{"formula": "an O vacancy with added NH near the interface of amorphous HfO2 on amorphous In2O3", "case": "1.0 Å into the amorphous HfO2 from interface 1", "xc": "HSE06 hybrid DFT", "remark": "one site in one model; a lower structure may be missing; the passivant doesn't stay bonded at the defect; the defect moves or rebonds away from this site; a nearby site is lower; a lower state of another sort isn't counted; includes a wider rearrangement of the stack; its depth differs with its charge; not checked against measurements", "passivation reaction energy (negative if exothermic) exchanging atoms with N2 molecules and H2 molecules (Fermi level at mid-gap of amorphous In2O3) [eV]": -1.33, "passivation reaction energy (negative if exothermic) from NH3, releasing H2 (Fermi level at mid-gap of amorphous In2O3) [eV]": -0.22}
{"formula": "Si (elemental silicon)", "case": "complex formed by a substitutional bismuth impurity and a substitutional platinum impurity (Bi(Si)–Pt(Si)), net spin 1 μB at charge 0 and 0 μB at charge -1, in a metastable form at charge -1", "xc": "r2SCAN meta-GGA", "remark": "the spin is unsure; such values missed their lab check", "relaxation energy (charge 0, from the geometry of charge -1) [eV]": 0.06, "Huang Rhys factor (charge 0, from the geometry of charge -1)": 4.2, "effective phonon energy (charge 0, along the 0/-1 configuration coordinate) [meV]": 15, "relaxation energy (charge -1, from the geometry of charge 0) [eV]": 0.06, "Huang Rhys factor (charge -1, from the geometry of charge 0)": 4.1, "effective phonon energy (charge -1, along the 0/-1 configuration coordinate) [meV]": 15}
{"formula": "N-decorated O vacancy near the interface of amorphous Al2O3 on amorphous InGaZnO4", "case": "2.4 Å into the amorphous InGaZnO4 from interface 1", "xc": "HISS", "remark": "one site in one model; a nearby site is lower; a lower state of another sort isn't counted; a lower structure may be missing; includes a wider rearrangement of the stack; not checked against measurements", "binding energy (positive if bound) relative to a free N atom (Fermi level at the VBM of amorphous InGaZnO4) [eV]": 11.52, "binding energy (positive if bound) relative to a free N atom (Fermi level at mid-gap of amorphous InGaZnO4) [eV]": 6.19}
{"formula": "SnF4(001) surface", "case": "ligand transfer F* + TiCl4 → Cl* + TiFCl3, which hands Cl to a top Sn atom (originally bonded to 6 F; already with 2 Cl in place of as many F), 1.65 nm² cell", "xc": "r²SCAN+rVV10", "remark": "not checked against measurements; a state may be metastable", "reaction energy (from the separated reactants to the separated products, in the surface's lowest form found) [eV]": 0.10}
{"formula": "monoclinic HfO2", "sg": "P21/c", "case": "Fe on Hf's site", "xc": "r2SCAN meta-GGA", "unpaired electrons (charge +1)": 3, "unpaired electrons (charge 0)": 4, "unpaired electrons (charge -1)": 5, "unpaired electrons (charge -2)": 4, "unpaired electrons (charge -3)": 3}
{"formula": "N/Mo(110) (EtCp precoverage 2.3 nm⁻²)", "case": "1.75 nm² cell", "xc": "optB88-vdW//rev-vdW-DF2", "remark": "the same calculation in rev-vdW-DF2 missed its lab check on clean surfaces", "formation energy (against NH3(g) and H2(g)) [eV]": -0.99}
{"formula": "Al(C2H5)F2 adsorbed on Al-terminated Ni2Al3(10-11)", "xc": "rev-vdW-DF2", "shortest bond from adsorbate Al to surface Al [Å]": 2.54, "shortest bond from adsorbate F to surface Al [Å]": 1.87, "Al-C bond length within the adsorbate [Å]": 1.96, "C-C bond length within the adsorbate [Å]": 1.54, "Al-F bond length within the adsorbate [Å]": 1.88}
{"formula": "amorphous In-Ga-Zn oxide (In:Ga:Zn = 2:1:1)", "case": "O atom (neighbours Zn at 1.93 Å (which has 4 O), In at 2.09 Å (6 O), In at 2.13 Å (5 O); 2.51 Å from the defect) at an O vacancy with one H 2.6 Å away (charge -1; as H on metal; the missing O was bonded to 2 In and 2 Zn; the metals nearest to the vacant site are Zn at 1.6 Å, In at 1.9 Å, In at 2.1 Å, Zn at 2.5 Å and Zn at 3.5 Å)", "xc": "r2SCAN meta-GGA", "remark": "not checked against measurements; a learned potential made the glass; metals trap two of the electrons, and in HSE06 such forms are almost never as stable as charge +1; without the cell's charged background, about 0.2 eV higher per unit of positive charge; with the core hole its sign may differ", "initial-state O 1s binding-energy shift (relative to its element's mean in the defect-free film) [eV]": -0.46, "initial-state O 1s binding-energy shift (relative to the same atom without the defect) [eV]": -0.97}
{"formula": "In-Ga-Zn oxide (amorphous, 1:1:4 metal atomic ratio)", "case": "Zn atom (bonded to 4 O at 1.91 to 2.00 Å), defect-free, quenched sample 5", "xc": "LAK on r²SCAN geometries", "remark": "such values missed their lab check; a learned potential made the glass", "quadrupole coupling C_Q of ⁶⁷Zn [MHz]": 20.9}
{"formula": "zinc interfacial diffusion at the coincidence-lattice interface of Ru(0001) against Ti-terminated TiN(111)", "case": "matched at 16:13 surface cells, rotated by 13.9°, TiN strained by 0.3% and 0.3%", "xc": "RPBE", "remark": "the same calculation in r2SCAN missed its lab check; an idealized interface", "energy of the substitutional Zn above the most stable state of Zn there [eV]": 0.00, "energy of the pair of substitutional Zn and a vacancy on Ru sites above the most stable state of Zn there [eV]": 1.39}
{"formula": "beta-gallium sesquioxide", "case": "complex formed by a carbon-for-oxygen substitution and an iron-for-gallium substitution (C(O)–Fe(Ga)), in its lowest form at each charge", "xc": "HSE06 hybrid DFT", "remark": "the pair may not be bound; the supercell may bias an open shell's anisotropy; not checked against measurements", "slope of the formation energy with tensile biaxial strain in the (001) plane (charge 0) [meV/%]": -265, "slope of the formation energy with tensile strain under uniaxial stress along [100] (charge 0) [meV/%]": -116}
{"formula": "GaAs (gallium monoarsenide)", "case": "complex formed by a carbon-for-arsenic substitution and an arsenic-site vacancy (C(As)–V(As)), charge +2, Cs symmetry, atom: the defect's C, with 4 Ga as neighbours", "xc": "r2SCAN meta-GGA", "single-atom (Einstein) wavenumber (stiffest axis, with all other atoms held) [cm-1]": 607, "single-atom (Einstein) wavenumber (middle axis, with all other atoms held) [cm-1]": 557, "single-atom (Einstein) wavenumber (softest axis, with all other atoms held) [cm-1]": 495}
{"formula": "nitrogen on the oxygen site near the interface of a-Al2O3 on a-InGa3Zn2O8", "case": "1.1 Å into the amorphous InGa3Zn2O8 from interface 1, at a site bonded to 2 Ga + 1 In", "xc": "HSE06 hybrid DFT", "remark": "one site in one model; this method missed its lab check", "isotropic N-14 hyperfine coupling of the atom with the most spin (charge state +2) [MHz]": 32.3}
{"formula": "amorphous InGaZnO4 with a low mass density of 5.24 g cm⁻³", "case": "O atom (neighbours Ga at 1.84 Å (which has 4 O), Zn at 1.85 Å (3 O), Zn at 1.90 Å (3 O); 2.82 Å from the defect) at an O vacancy (charge 0; the missing O was bonded to 1 In and 3 Zn; nearest metals Zn at 1.8 Å, In at 1.9 Å, Zn at 2.3 Å and Zn at 2.7 Å), 1 eV broadening, energy scale calibrated to ZnO's measured peak", "xc": "LAK with a full core hole on r²SCAN geometries", "remark": "not checked against measurements; a learned potential made the glass", "peak cross-section of the O K-edge absorption (1st of 4 peaks) [Mb]": 1.00, "peak cross-section of the O K-edge absorption (2nd of 4 peaks) [Mb]": 0.56, "peak cross-section of the O K-edge absorption (3rd of 4 peaks) [Mb]": 0.50, "peak cross-section of the O K-edge absorption (4th of 4 peaks) [Mb]": 0.39}
{"formula": "HfN", "sg": "Fm-3m", "case": "free-standing 1.8 nm thick (100) film, 8 atomic layers, 300 K, current along [011]", "xc": "PBEsol on rescaled r²SCAN geometries", "remark": "not checked against measurements", "ballistic conductance per width (Fermi level shifted by -0.2 eV) [G₀/nm]": 23.0, "ballistic conductance per width (Fermi level shifted by -0.1 eV) [G₀/nm]": 22.9, "ballistic conductance per width (Fermi level shifted by +0.1 eV) [G₀/nm]": 23.1, "ballistic conductance per width (Fermi level shifted by +0.2 eV) [G₀/nm]": 23.7}
{"formula": "polar o-HfO2 with 6.25% of the cations replaced by Er and 1.56% of the O sites left vacant as compensation", "case": "(001) film at 0% biaxial strain, one quasi-random Hf30Er2O63 cell, uniform polarization reversal with oxygen crossing the cation planes, through Pbcm", "xc": "r²SCAN+rVV10", "remark": "not checked against measurements", "switching barrier [meV per formula unit]": 167.1, "energy of the reversed state relative to the start, with the dopants left in place [meV per formula unit]": 2.9, "spontaneous polarization (half the charge switched along c) [μC/cm²]": 67.3}
{"formula": "bare rutile SnO2(110)", "case": "ordered monolayer of the thiol C7H8S (R-SH → RS* + H*, R = benzyl, H* on a surface anion), 3.11 molecules per nm², 2 per cell", "xc": "rev-vdW-DF2", "remark": "sensitive to the slab's thickness", "mean number of bonds to the surface [per molecule]": 1, "mean bond length from the molecule's S to the surface's Sn [Å]": 2.50}
{"formula": "substitutional Ni on the Ru site of the Σ9(221)[1-10] symmetric tilt grain boundary in CsCl-type RuAl", "case": "3.75 solute atoms per nm²", "xc": "PBEsol + Landauer transport", "remark": "the same calculation in r2SCAN missed its lab check on pure metals' clean boundaries; the solute hardly binds there; the solute's site lies off the boundary plane; may not be converged", "specific resistance added to the clean boundary's [fΩ m²]": 0.424, "specific resistance [fΩ m²]": 1.24, "mean electron reflection probability [%]": 63.2, "Landauer conductance per area [×10¹⁵ S/m²]": 0.5083}
{"formula": "hydroxylated hexagonal La2O3(0001), with 10.0 OH per nm²", "case": "reaction O-H* + O-Zr(C5H5)(NMe2)2* → (O)2Zr(C5H5)(NMe2)* + HNMe2 (later ligand exchange; following O-H* + ZrCp(NMe2)3 → O-Zr(C5H5)(NMe2)2* + HNMe2; the grafted Zr is bonded to one O and one OH of the surface), 1.20 nm² cell", "xc": "RPBE//r²SCAN+rVV10", "remark": "not checked against measurements; may be largely strain; other bonds change too", "reaction energy (to the separated products) [eV]": -0.53, "reaction energy (to the adsorbed products, before desorption) [eV]": -0.01, "desorption energy of the gaseous product [eV]": -0.52}
{"formula": "amorphous SiO2 surface with OH at an areal density of 4.1 nm⁻²", "case": "Nb atom (in F3Nb; bonded to 3 F, and to 3 O of the surface) of the adsorbed product of the step O-H* + O-NbF4* → (O)2NbF3* + HF (earlier: NbF5 monomer binds at O-H and loses F as HF), coverage 0.69 per nm²", "xc": "PBEsol ΔSCF on r²SCAN+rVV10 geometries", "remark": "its lab check passed, but had no case like this; one small patch, and a learned potential made the glass; the surface is metastable, as it has a lower form; its calibration, in a metal, may not carry over; the product may have lower forms; less sure, as electrons probably drifted into a level that the hole pulls down; less sure for a transition metal in a compound", "core-level Nb 3d5/2 binding energy (from the vacuum level of the adsorbate-free surface, calibrated to one measured line) [eV]": 214.15}
{"formula": "gas-phase dissociative ionization e⁻ + W(CO)4(NCMe) → W(CO)3(NCMe) + CO⁺ + 2 e⁻", "case": "NCMe: acetonitrile", "xc": "ωB97M-V//ωB97X-D3(BJ)", "remark": "not checked against measurements", "thermochemical threshold energy at 0 K [eV]": 16.08}
{"formula": "perfect crystal of hcp Ru", "case": "pulled normal to (10-13) at 0 K with the lateral lattice held and no shear, in its smallest cell, which allows no slip, tension positive", "xc": "RPBE", "normal stress (at 0% strain) [GPa]": -0.1, "normal stress (at 3% strain) [GPa]": 14.9, "normal stress (at 6% strain) [GPa]": 26.0, "normal stress (at 9% strain) [GPa]": 33.4, "normal stress (at 12% strain) [GPa]": 35.4, "normal stress (at 12.75% strain) [GPa]": 34.9}
{"formula": "monoclinic (P21/c) HfO2 with Y on 6.25% of the cation sites and P on 6.25% of the cation sites", "case": "stress-free, one quasi-random Hf28Y2P2O64 cell", "xc": "HSE06 on r²SCAN+rVV10 geometries", "remark": "not checked against measurements", "energy relative to the polar Pca21 phase [meV per formula unit]": -69.8}
{"formula": "thermal ALD of Ir on Ir(211) using IrF6 and CH3OH", "case": "doses: 10 Pa for 2 s then 100 Pa for 10 s, with 5 s purges", "xc": "a mean-field microkinetic model on r²SCAN+rVV10//rev-vdW-DF2 (worse than guessing on published processes)", "remark": "this model missed its lab check; every site acts as a step edge in the model; etching, with solid C favoured; that may be false, as this functional puts deposition too far uphill; not yet steady", "net Ir growth per cycle (400 °C) [atoms/nm²]": -5.7}